Crystal	Space group	Method	Calculated absorption onset relative to the band gap [eV]	Direct-transition absorption onset at α = 10 × 10⁴ cm⁻¹ [eV]	Direct-transition absorption coefficient α(589 nm) [per μm]	Theoretical maximum power conversion efficiency of a 0.5 μm thick solar cell from direct absorption [%]
K2PbGeBr6	R3	r²SCAN+rVV10 shifted to the HSE06 gap	0.03	3.01	0.00	13.9